Calculated properties

Q: What does RPBE give for sulfur diffusing along a symmetric Σ3 (112)[1$\bar{1}$0] tilt grain boundary in BCC molybdenum (remark: the same calculation in r2SCAN missed its lab check)?
A: The S interstitial(cy) migration barrier along [1$\bar{1}$0] is 1.28 eV and the S interstitial(cy) migration barrier along [11$\bar{1}$] is 1.35 eV.

Q: What does rev-vdW-DF2 give for a cluster of 3 Nb atoms on a MoTe$_2$ monolayer (non-reacted adsorption configuration) (remark: the same calculation in r2SCAN+rVV10 missed its lab check; the program warned about an electronic state; the heaped form may be barely stable, or a saddle)?
A: The relative energy of the upright or heaped isomer with respect to the flat-lying isomer is 0.85 eV.

Q: What does binary-encounter-Bethe (BEB) theory on G0W0 levels//ωB97X-D3(BJ) give for gaseous Mn(CO)5 (name: pentacarbonylmanganese) (remark: not checked against measurements)?
A: The total electron impact ionisation cross-section at 8 eV is 0.0304 Å², the total electron impact ionisation cross-section at 10 eV is 0.423 Å², the total electron impact ionisation cross-section at 12 eV is 0.968 Å², the total electron impact ionisation cross-section at 15 eV is 1.73 Å², the total electron impact ionisation cross-section at 20 eV is 4.70 Å² and the total electron impact ionisation cross-section at 30 eV is 10.5 Å².

Task: estimate the r2SCAN on HSE06 geometries result for a Hf–F defect pair (HfLa–FO) in hexagonal La$_2$O$_3$ (P$\bar{3}$m1) (charge -1, spin 1/2, on the O site with 6 La at a mean 2.73 Å, about C1 symmetry, nucleus: O with 4 La at 2.32 to 2.39 Å, 2.37 Å from the atom with the most spin) (remark: the cell is far too small for this state).
Answer: oxygen-17 quadrupole coupling constant (QCC) 0.87 MHz and atomic spin population (Voronoi partitioning) 0.069 electrons

Q: What does LAK on r2SCAN geometries give for orthorhombic MgZnO$_2$ (Pmc2₁) doped with Si at 3.12% of the Zn sites, i.e. 6.6×10²⁰ Si per cm³ (ordered alloy, periodically repeated neutral dopants, lattice constants fixed at the undoped r2SCAN values, no SOC) (remark: not checked against measurements)?
A: The relative band velocity at E$_F$ (doped/undoped, with the dopant-array band-folding correction) is 1, the Bloch spectral weight of the unfolded band at the Fermi level E$_F$ is 95 %, the Si-projected weight of the band at E$_F$ is 0.5 % and the replaced-atom character of the undoped band at the Fermi surface is 1.0 %.

Task: estimate the ωB97X-D3(BJ) result for the homogeneous gas-phase protolytic reaction between Ti(OH)$_2$F$_2$ and H$_2$O producing Ti(OH)$_3$F and HF.
Answer: Ti–F bond distance (reacting bond, first reactant) 1.77 Å, BO_Mayer(Ti–F) of the reacting bond in reactant 1 0.93, Hirshfeld charge q_Ti in reactant 1 0.76 e, internuclear distance of the reacting H–O bond in the second reactant 0.96 Å and Mayer bond order (MBO) of the reactive H–O bond in the second reactant 1.00

Task: estimate the HSE06 on r2SCAN geometries result for an O atom (bonded to 1 In and 3 Zn; 2.97 Å from the defect) at an O vacancy holding one H (charge +1; as H on metal; the missing O was bonded to 2 In and 2 Zn; nearest metals Zn at 1.9 Å, In at 2.3 Å, Zn at 2.6 Å, In at 2.7 Å and Zn at 3.1 Å) in amorphous In-Zn oxide (In:Zn = 1:2) (remark: such values missed their lab check; a learned potential made the glass; the sign means little, as η is near 1).
Answer: ¹⁷O NMR quadrupolar coupling parameter C_Q -2.22 MHz

Q: What does r2SCAN ΔSCF give for an In atom (neighbours O at 2.04, 2.15, 2.17, 2.31 and 2.34 Å; nearest metal Ga at 3.39 Å; 1.57 Å from the defect) at an O vacancy (charge +2; the missing O was bonded to 2 In and 1 Ga; nearest metals In at 1.6 Å, Ga at 2.6 Å, In at 2.6 Å, Ga at 3.1 Å and Ga at 3.6 Å) in amorphous indium gallium oxide with an atomic In:Ga ratio of 1:2 (remark: not checked against measurements; a learned potential made the glass; includes a lasting rearrangement of the glass; without the cell's charged background, about 0.2 eV higher per unit of positive charge)?
A: The XPS chemical shift ΔE$_b$ of the In 3d level relative to its mean in the defect-free film is 0.58 eV.

Q: What does a mean-field microkinetic model on r2SCAN+rVV10//rev-vdW-DF2 (worse than guessing on published processes) give for thermal ALD of Co on Co(0001) from Co(tmeda)Cl2, then NH3 (doses: 10 Pa for 2 s then 100 Pa for 10 s, with 5 s purges, tmeda: tetramethylethylenediamine) (remark: this model missed its lab check; depends on steps whose barriers are unknown; the model has no sink for the precursor's carbon, so any that stays limits growth; no growth of Co; that may be false, as this functional puts deposition too far uphill)?
A: The net growth per cycle (GPC) of Co at 200 °C is 0.00 atoms/nm², the net growth per cycle (GPC) of Co at 300 °C is 0.00 atoms/nm² and the net growth per cycle (GPC) of Co at 400 °C is 0.00 atoms/nm².

Q: What does PBEsol on r2SCAN geometries give for an additional antimony atom in the amorphous WSi$_2$ matrix (geometry-optimized from the largest cavities, site average) (remark: the same calculation in r2SCAN missed its lab check; a learned potential made the glass; other atoms move most in some hops; some hops don't start from their lowest state; single hops understate the barrier to diffusion)?
A: The E$_m$ of the easiest single hop is 1.14 eV and the E$_{sol}$ at the saddle point of the easiest hop, referenced to bulk Sb is 2.40 eV.

Task: estimate the HISS result for H_i defect in amorphous In-W-Zn oxide, cation ratio In:W:Zn = 3:1:2 (Δμ = 0 relative to ½H$_2$, E$_F$ = CBM, sample 3 with 155 atoms) (remark: a learned potential made the glass; the activation energy is too high, to judge by measurements on In-Ga-Zn oxides).
Answer: E$_f$ + E$_m$ (lowest formation energy, long-range migration barrier), q = +1 0.90 eV

Q: What does r2SCAN meta-GGA give for an O atom (bonded to 4 In; 3.59 Å from the defect) at interstitial H (charge -1; as H on metal; nearest metals Zn at 1.7 Å, In at 2.1 Å, In at 2.2 Å, In at 3.0 Å and In at 3.0 Å) in amorphous indium zinc oxide with an atomic In:Zn ratio of 2:1 (remark: such values missed their lab check; a learned potential made the glass; usually not the lowest form at this charge)?
A: The ¹⁷O NMR quadrupolar coupling parameter C_Q is -2.81 MHz and the quadrupole asymmetry parameter η is 0.45.

Task: estimate the HSE06-D3//r2SCAN+rVV10 result for Ta(NMe2)5 adsorbed on fluorinated β-Ga2O3(010), with 2.9 terminal F and 8.7 bridging F per nm² (intact molecule, surface coverage 0.73 nm^-2) (remark: not checked against measurements; partly dissociated, with a bond stretched by over 18%; the surface is metastable, as it has a lower form; a bond of the surface opens).
Answer: binding energy to the surface (negative if bound) -2.81 eV

Task: estimate the r2SCAN+rVV10//rev-vdW-DF2 result for the reaction Ir(EtCp)(chd)* → Ir(EtCp)* + chd* on Ir(211) precovered with 7.7 NH per nm² (1.82 nm² cell, chd: 1,3-cyclohexadiene) (remark: the same calculation in rev-vdW-DF2 missed its lab check on clean surfaces' barriers; the barrier may be too high, as the path starts above the reactants' lowest state).
Answer: E$_{TS}$ − E(gas-phase reactant) -1.47 eV

Q: What does optB88-vdW//rev-vdW-DF2 give for Si2H6 adsorbed on Si-terminated C54-TiSi2(111) precovered with 1.7 C6H6 per nm² (1.82 nm² cell) (remark: the same calculation in rev-vdW-DF2 missed its lab check on clean surfaces; an adsorbed state may be short-lived; it may split as it lands)?
A: The ΔE$_{ads}$ (negative for stable adsorption) is -0.69 eV.

Task: estimate the HSE06 hybrid DFT result for a F–Te defect pair (F$_{i}$–Te$_{Si}$) in c-Si (charge 0, spin 1/2, about C3v symmetry, nucleus: Si with 4 Si at 2.35 to 2.36 Å, 3.68 Å from the atom with the most spin, mean of 6 alike) (remark: the cell is far too small for this state; sensitive to the k-mesh; the isotropic part lacks core polarization).
Answer: ²⁹Si HFC A$_{xx}$ (principal value of smallest magnitude) -11.9 MHz, intermediate-magnitude principal value of the ²⁹Si hyperfine tensor -12.6 MHz and largest-magnitude principal value of the ²⁹Si hyperfine tensor -14.0 MHz